Rb2PaCl6 in P-3m1, #164 / r2SCAN+rVV10 / electron DOS mass m_de 11 m₀ / effective density of states for electrons at T = 300 K 9.3e+20 cm⁻³ / splitting between the lowest CB and the next like-spin CB 0.00 eV / energy distance to the bottom of the conduction band of opposite spin 0.40 eV / m_dh* 19 m₀ / effective density of states in the valence band at 300 K 2e+21 cm⁻³